First-principles data

formula	symmetry	theory	result
MgIr2Ga	P4/mmm	DFT (r2SCAN)	quadrupole coupling size (Ga) 10.9 MHz; highest NQR line (Ga) 5.44 MHz
AgFeMo2O8	C2/c	r2SCAN+U	quadrupole coupling size (Mo) 2.42 MHz; highest NQR line (Mo) 0.712 MHz
Zn2Ga5Al2	P-1	DFT (r2SCAN)	quadrupole coupling size (Al) 2.29 MHz; highest NQR line (Al) 0.625 MHz
CaMgPd2Al2	P-3m1	DFT (r2SCAN)	quadrupole coupling size (Mg) 4.32 MHz; highest NQR line (Mg) 1.30 MHz; field gradient Vzz (Pd) 3.13 ×10²¹ V/m²; field gradient's asymmetry (Pd) 0.00; quadrupole coupling size (Pd) 49.9 MHz; highest NQR line (Pd) 15.0 MHz
CaLaGe2	Amm2	DFT (r2SCAN)	quadrupole coupling size (La) 24.7 MHz; highest NQR line (La) 5.23 MHz
Rb2HfAs2S6	P-3	r2SCAN+rVV10	quadrupole coupling size (Hf) 196 MHz; highest NQR line (Hf) 42.0 MHz; field gradient Vzz (As) -18.3 ×10²¹ V/m²; field gradient's asymmetry (As) 0.00; quadrupole coupling size (As) 138 MHz; highest NQR line (As) 68.9 MHz
ScTiSn	P4/nmm	DFT (r2SCAN)	quadrupole coupling size (Ti) 1.45 MHz; highest NQR line (Ti) 0.310 MHz; field gradient Vzz (Sn) -0.55 ×10²¹ V/m²; field gradient's asymmetry (Sn) 0.00
NiAl2Si	Pnma	DFT (r2SCAN)	quadrupole coupling size (Al) 8.35 MHz; highest NQR line (Al) 2.32 MHz; field gradient Vzz (Si) 1.76 ×10²¹ V/m²; field gradient's asymmetry (Si) 0.94
CaMnO2	Fd-3m	r2SCAN+U	quadrupole coupling size (Mn) 6.82 MHz; highest NQR line (Mn) 2.04 MHz; field gradient Vzz (O) -0.29 ×10²¹ V/m²; field gradient's asymmetry (O) 0.22; quadrupole coupling size (O) 0.178 MHz; highest NQR line (O) 0.053 MHz
K2C6O4Br2·2H2O	P21/c	r2SCAN+rVV10	quadrupole coupling size (Br) 552 MHz; highest NQR line (Br) 276 MHz
RuSb2O6	P4_2/mnm	DFT (r2SCAN)	quadrupole coupling size (Sb) 52.4 MHz; highest NQR line (Sb) 14.1 MHz
AuAlS2	P2/c	DFT (r2SCAN)	quadrupole coupling size (S) 11.5 MHz; highest NQR line (S) 5.76 MHz
Sc2TiO5	Cmcm	DFT (r2SCAN)	quadrupole coupling size (Ti) 25.3 MHz; highest NQR line (Ti) 5.25 MHz
CsSeO2Cl	P2_1/m	DFT (r2SCAN)	quadrupole coupling size (O) 7.19 MHz; highest NQR line (O) 1.96 MHz
Ba2ZnN2	I4/mmm	DFT (r2SCAN)	quadrupole coupling size (Zn) 60.5 MHz; highest NQR line (Zn) 18.2 MHz; field gradient Vzz (N) 2.34 ×10²¹ V/m²; field gradient's asymmetry (N) 0.00; quadrupole coupling size (N) 1.16 MHz; highest NQR line (N) 0.867 MHz
TiPd5Sb	P4/mmm	DFT (r2SCAN)	quadrupole coupling size (Sb) 17.3 MHz; highest NQR line (Sb) 5.18 MHz
CuTiSn2S5	Cmc21	r2SCAN+rVV10	quadrupole coupling size (Ti) 11.0 MHz; highest NQR line (Ti) 2.19 MHz
RbZn4As3	P4/mmm	DFT (r2SCAN)	quadrupole coupling size (Zn) 14.6 MHz; highest NQR line (Zn) 4.13 MHz
SmAsO4	I41/amd	DFT (r2SCAN)	quadrupole coupling size (O) 7.87 MHz; highest NQR line (O) 2.36 MHz
Cs2LaNpSe4	P-3m1	r2SCAN+rVV10	quadrupole coupling size (La) 17.8 MHz; highest NQR line (La) 3.82 MHz
K2Ag2TiTe4	C222	r2SCAN+rVV10	quadrupole coupling size (Ti) 5.13 MHz; highest NQR line (Ti) 1.09 MHz; field gradient Vzz (Te) 12.6 ×10²¹ V/m²; field gradient's asymmetry (Te) 0.86
MgIn2	Immm	DFT (r2SCAN)	quadrupole coupling size (In) 52.7 MHz; highest NQR line (In) 8.04 MHz
ScInTeO6	P-31c	DFT (r2SCAN)	quadrupole coupling size (In) 18.5 MHz; highest NQR line (In) 3.09 MHz; field gradient Vzz (Te) 2.02 ×10²¹ V/m²; field gradient's asymmetry (Te) 0.00; field gradient Vzz (O) 11.6 ×10²¹ V/m²; field gradient's asymmetry (O) 0.58
Ac3Mg2TaO9	P-3m1	DFT (r2SCAN)	quadrupole coupling size (Ta) 315 MHz; highest NQR line (Ta) 67.5 MHz
Pd5CuAs	P4/mmm	DFT (r2SCAN)	quadrupole coupling size (As) 5.20 MHz; highest NQR line (As) 2.60 MHz
BaCe2NiS5	I4/mcm	DFT (r2SCAN)	quadrupole coupling size (Ni) 30.9 MHz; highest NQR line (Ni) 15.7 MHz
MnInGaO4	Imma	r2SCAN+U	quadrupole coupling size (In) 73.5 MHz; highest NQR line (In) 11.9 MHz; field gradient Vzz (Ga) -1.66 ×10²¹ V/m²; field gradient's asymmetry (Ga) 0.96; quadrupole coupling size (Ga) 6.87 MHz; highest NQR line (Ga) 3.92 MHz
ScNbNi6	Pmm2	DFT (r2SCAN)	quadrupole coupling size (Nb) 21.3 MHz; highest NQR line (Nb) 3.49 MHz
Hf2TaRh5	Pbam	DFT (r2SCAN)	quadrupole coupling size (Ta) 1141 MHz; highest NQR line (Ta) 240 MHz
TiMn2B4	Immm	DFT (r2SCAN)	quadrupole coupling size (Mn) 18.8 MHz; highest NQR line (Mn) 5.03 MHz
Y2CSb	P6_3/mmc	DFT (r2SCAN)	quadrupole coupling size (Sb) 427 MHz; highest NQR line (Sb) 128 MHz
Ba2La4CuPtO10	Cmmm	r2SCAN+U	quadrupole coupling size (Cu) 9.60 MHz; highest NQR line (Cu) 5.10 MHz